First-principles data

Compound & Space group & System & Method & Electron work function [eV] \\
\hline
rhombohedral Ga$_3$Ag$_3$Mg(10$\bar{1}$1) surface & R$\bar{3}$m & 12.6 Å film & HSE & 4.33 \\